Er_Ca in cubic calcium fluoride was studied in r²SCAN (remark: this charge state isn't settled), where its Er–F nearest-neighbour bond length for charge 0 equals 2.35 angstrom and its off-center displacement of Er (charge state 0) equals 0.01 angstrom.